{"compound": "atomic N adsorbed on GaAs(110), with one OH on each top Ga and one H on each top As", "system": "coverage 0.74 per nm²", "method": "RPBE-D3//r2SCAN+rVV10", "remark": "not checked against measurements; the surface is metastable, as it has a lower form; at best metastable, as a reacted form is lower in r2SCAN+rVV10; a bond of the surface opens", "adsorption energy (negative if bound) [eV]": -3.28, "adsorption energy (against half a free N2 molecule) [eV]": 1.78}
{"compound": "CH₃CH(CH₃)OH on I-precovered Mo(110) (5.3 I/nm²)", "system": "1.12 nm² surface supercell", "method": "r2SCAN+rVV10//rev-vdW-DF2", "remark": "the same calculation in rev-vdW-DF2 missed its lab check on clean surfaces", "adsorption energy (negative if bound) [eV]": -0.89, "change in adsorption energy from the clean surface (positive if weaker) [eV]": 0.30}
{"compound": "HCOOH(ads) on Rh(211) with an initial acetylacetonate coverage of 1.7 per nm²", "system": "1.78 nm² cell, acac: acetylacetonate", "method": "rev-vdW-DF2", "remark": "this method missed its lab check on clean surfaces", "adsorption energy (negative if bound) [eV]": -0.94}
{"compound": "Si₃H₈* on NiSi₂(111) (Si-terminated) with 8.7 Cl per nm² pre-adsorbed", "system": "1.15 nm² surface supercell", "method": "RPBE//rev-vdW-DF2", "remark": "the same calculation in rev-vdW-DF2 missed its lab check on clean surfaces; the surface itself rearranges", "adsorption energy (negative if bound) [eV]": 0.22, "change in adsorption energy from the clean surface (positive if weaker) [eV]": -0.08}
{"compound": "WOCl₄(ads) on Si-terminated t-WSi₂(112) (O precoverage = 12.1 nm⁻²)", "system": "1.24 nm² surface supercell", "method": "r2SCAN+rVV10//rev-vdW-DF2", "remark": "the same calculation in rev-vdW-DF2 missed its lab check on clean surfaces; the surface itself rearranges; it may split as it lands; may include a further rebuilding of the surface", "adsorption energy (negative if bound) [eV]": -1.70}
{"compound": "CH₄ on the α-cristobalite SiO₂(101) facet with 4.9 Si–H bonds per nm²", "system": "molecular adsorption, coverage 0.61 nm⁻²", "method": "HSE06-D3//r2SCAN+rVV10", "remark": "not checked against measurements", "adsorption energy (negative if bound) [eV]": -0.16}
{"compound": "SiH₃N(CH₃)₂ on the Si/Ti-terminated (0001) surface of Ti₅Si₃", "method": "RPBE//rev-vdW-DF2", "remark": "the same calculation in rev-vdW-DF2 missed its lab check; the program warned about an electronic state", "adsorption energy (negative if bound) [eV]": -1.79, "formation energy (against CH4(g), NH3(g), SiH4(g) and H2(g)) [eV]": 0.34}
{"compound": "octafluorocyclobutane adsorbed on bare Al(111)", "system": "molecular adsorption, coverage 0.91 nm⁻²", "method": "vdW-DF2", "remark": "the same calculation in r2SCAN+rVV10 missed its lab check", "adsorption energy (negative if bound) [eV]": -0.32}
{"compound": "RuO₄ on the Al/Ru-terminated (110) surface of RuAl", "method": "RPBE//rev-vdW-DF2", "remark": "the same calculation in rev-vdW-DF2 missed its lab check", "adsorption energy (negative if bound) [eV]": -4.11, "formation energy (against Ru(s), H2O(g) and H2(g)) [eV]": 1.87}
{"compound": "CF on the 2×1 Si(100) surface, each dimer half OH- and half H-terminated, with the OH ends all on one side of the row", "system": "molecular adsorption, coverage 0.85 nm⁻²", "method": "r2SCAN+rVV10", "remark": "not checked against measurements; the surface is metastable, as it has a lower form; at best metastable, as a reacted form is lower in r2SCAN+rVV10", "adsorption energy (negative if bound) [eV]": -1.12}
{"compound": "SiH2(NEt2)2 adsorbed on bare β-Si3N4(0001)", "system": "molecular adsorption, coverage 0.67 nm⁻²", "method": "HSE06-D3//r2SCAN+rVV10", "remark": "not checked against measurements; partly dissociated, with a bond stretched by over 18%; the surface is metastable, as it has a lower form; at best metastable, as a reacted form is lower in r2SCAN+rVV10", "adsorption energy (negative if bound) [eV]": -5.03}
{"compound": "SiH₂I₂ on (010)-oriented ScSi with a mixed Sc/Si terminating layer (crystal axes chosen so that c < a < b)", "method": "rev-vdW-DF2", "remark": "this method missed its lab check; an adsorbate has partly split; some starts fell apart, so it may be short-lived", "adsorption energy (negative if bound) [eV]": -3.23, "formation energy (against HI(g), SiH4(g) and H2(g)) [eV]": -4.57}
{"compound": "CH3 adsorbed on Si-terminated NbSi2(10-12) precovered with 5.2 I per nm²", "system": "1.53 nm² cell", "method": "rev-vdW-DF2", "remark": "this method missed its lab check on clean surfaces", "adsorption energy (negative if bound) [eV]": -2.58, "change in adsorption energy from the clean surface (positive if weaker) [eV]": -0.03}
{"compound": "Pt(MeCp)Me3 adsorbed on aminated monoclinic HfO2(001), with 3.8 bridging NH2 and 3.8 bridging OH per nm²", "system": "molecular adsorption, coverage 0.95 nm⁻²", "method": "HSE06-D3//r2SCAN+rVV10", "remark": "not checked against measurements; the surface is metastable, as it has a lower form", "adsorption energy (negative if bound) [eV]": -0.90}
{"compound": "atomic iodine adsorbed on ruthenium (0001) with CH₃ preadsorbed at 6.9 per nm²", "system": "1.02 nm² surface supercell", "method": "RPBE//rev-vdW-DF2", "remark": "the same calculation in rev-vdW-DF2 missed its lab check on clean surfaces", "adsorption energy (negative if bound) [eV]": -2.25, "change in adsorption energy from the clean surface (positive if weaker) [eV]": 0.73}
{"compound": "EtSH adsorbed on Ge(111), with one Cl on each top Ge atom", "system": "molecular adsorption, coverage 0.80 nm⁻²", "method": "HSE06-D3//r2SCAN+rVV10", "remark": "not checked against measurements", "adsorption energy (negative if bound) [eV]": -0.29}
{"compound": "SiH2Cl2 adsorbed on GaN(10-10), with one NH2 on each top Ga and one H on each top N", "system": "coverage 1.01 per nm², intact", "method": "RPBE-D3//r2SCAN+rVV10", "remark": "not checked against measurements", "adsorption energy (negative if bound) [eV]": -1.07}
{"compound": "Ni(CH₂CHCH₂)₂ on Al/Ni-terminated NiAl(110) in the presence of preadsorbed hydrogen (10.7 × 10¹⁴ atoms/cm²)", "system": "0.94 nm² surface supercell", "method": "optB88-vdW//rev-vdW-DF2", "remark": "the same calculation in rev-vdW-DF2 missed its lab check on clean surfaces; the layer rearranges into a higher form than its reference, and a lower one may exist", "adsorption energy (negative if bound) [eV]": -0.92, "change in adsorption energy from the clean surface (positive if weaker) [eV]": 0.07}
{"compound": "MoOI₂ on the Mo/Si-terminated (110) surface of tetragonal MoSi₂", "method": "optB88-vdW//rev-vdW-DF2", "remark": "the same calculation in rev-vdW-DF2 missed its lab check", "adsorption energy (negative if bound) [eV]": -5.25, "formation energy (against Mo(s), HI(g), H2O(g) and H2(g)) [eV]": -4.59}
{"compound": "AlCl on Al/Rh-terminated RhAl(110) in the presence of preadsorbed phosphorus (7.9 × 10¹⁴ atoms/cm²)", "system": "1.01 nm² surface supercell", "method": "optB88-vdW//rev-vdW-DF2", "remark": "the same calculation in rev-vdW-DF2 missed its lab check on clean surfaces; the surface itself rearranges; the layer rearranges into a lower form than its reference; the search may have missed a lower arrangement of the layer", "adsorption energy (negative if bound) [eV]": -2.13, "change in adsorption energy from the clean surface (positive if weaker) [eV]": 0.83}
{"compound": "atomic Cl adsorbed on Si-terminated PtSi(011) (axes b < a < c) precovered with 5.1 F per nm²", "system": "1.58 nm² cell", "method": "rev-vdW-DF2", "remark": "this method missed its lab check on clean surfaces; the surface itself rearranges; the layer rearranges into a higher form than its reference, and a lower one may exist", "adsorption energy (negative if bound) [eV]": -2.84, "change in adsorption energy from the clean surface (positive if weaker) [eV]": 0.98}
{"compound": "InMe3 adsorbed on InP(100)-(2×2), ending in P dimers with one H each", "system": "coverage 0.72 per nm², intact", "method": "ωB97M-V//r2SCAN+rVV10", "remark": "not checked against measurements; at best metastable, as a reacted form is lower in r2SCAN+rVV10", "adsorption energy (negative if bound) [eV]": -1.03}
{"compound": "Al(N(CH3)2)3 adsorbed on Al/Sc-terminated Al3Sc(111) precovered with 2.5 (Cp) per nm²", "system": "2.03 nm² surface supercell", "method": "r2SCAN+rVV10//rev-vdW-DF2", "remark": "the same calculation in rev-vdW-DF2 missed its lab check on clean surfaces; the surface itself rearranges", "adsorption energy (negative if bound) [eV]": -1.18, "change in adsorption energy from the clean surface (positive if weaker) [eV]": 0.95}
{"compound": "WF₆ adsorbed on hydroxylated tetragonal SrTiO₃(001), SrO-terminated, with 3.3 OH bridging two Sr and 3.3 lattice OH per nm²", "system": "molecular adsorption, coverage 0.83 nm⁻²", "method": "HSE06-D3//r2SCAN+rVV10", "remark": "not checked against measurements; the real surface's reconstruction is left out; the surface is metastable, as it has a lower form; a bond of the surface opens", "adsorption energy (negative if bound) [eV]": -3.45}
{"compound": "SiH₃N(CH₃)₂ on the Co/Si-terminated (110) surface of CoSi₂", "method": "r2SCAN+rVV10//rev-vdW-DF2", "remark": "the same calculation in rev-vdW-DF2 missed its lab check; an adsorbed state has a lower form, perhaps behind a barrier", "adsorption energy (negative if bound) [eV]": -1.09, "formation energy (against CH4(g), NH3(g), SiH4(g) and H2(g)) [eV]": 0.76}
{"compound": "Sn(NMe2)4 adsorbed on hydroxylated wurtzite ZnO(10-10), with 3.0 terminal OH, 3.0 bridging OH and 3.0 H2O per nm²", "system": "molecular adsorption, coverage 0.75 nm⁻²", "method": "r2SCAN+rVV10", "remark": "not checked against measurements; at best metastable, as a reacted form is lower in r2SCAN+rVV10", "adsorption energy (negative if bound) [eV]": -1.24}
{"compound": "SiH2Cl2 adsorbed on Si-terminated C54-TiSi2(111) precovered with 5.9 I per nm²", "system": "1.36 nm² cell", "method": "rev-vdW-DF2", "remark": "this method missed its lab check on clean surfaces; the surface itself rearranges; the layer rearranges into a lower form than its reference", "adsorption energy (negative if bound) [eV]": -0.40}
{"compound": "acetic acid adsorbed on fluorinated anatase TiO2(001), with 4.7 terminal F per nm²", "system": "molecular adsorption, coverage 0.78 nm⁻²", "method": "HSE06-D3//r2SCAN+rVV10", "remark": "not checked against measurements; the real surface's reconstruction is left out", "adsorption energy (negative if bound) [eV]": -1.21}
{"compound": "BH₃ precursor or reactant on an unpassivated cubic TaN (100) surface, distorted", "system": "molecular adsorption, coverage 0.65 nm⁻²", "method": "r2SCAN+rVV10 in VASP", "remark": "this method missed its lab check; may be in another magnetic state; the thin slab distorts; counts from the monomer, though the vapour can be largely dimers; the surface is metastable, as it has a lower form", "adsorption energy (negative if bound) [eV]": -2.80}
{"compound": "HI* on Mo₃Si(110) (Si-terminated) with 6.7 I per nm² pre-adsorbed", "system": "1.35 nm² surface supercell", "method": "RPBE//rev-vdW-DF2", "remark": "the same calculation in rev-vdW-DF2 missed its lab check on clean surfaces", "adsorption energy (negative if bound) [eV]": 0.05}
{"compound": "Cu(hfac)(cod) adsorbed on Al-terminated θ-CuAl2(001) precovered with 1.6 hfac per nm²", "system": "1.83 nm² cell, cod: 1,5-cyclooctadiene, hfac: hexafluoroacetylacetonate", "method": "r2SCAN+rVV10//rev-vdW-DF2", "remark": "the same calculation in rev-vdW-DF2 missed its lab check on clean surfaces; the surface itself rearranges; the layer rearranges into a higher form than its reference, and a lower one may exist; an adsorbed state may be short-lived; it may split as it lands", "adsorption energy (negative if bound) [eV]": -2.91}
{"compound": "F atom adsorbed on the Ir(100) surface", "method": "RPBE//rev-vdW-DF2", "remark": "the same calculation in rev-vdW-DF2 missed its lab check", "adsorption energy (negative if bound) [eV]": -3.37, "formation energy (against HF(g) and H2(g)) [eV]": 0.31}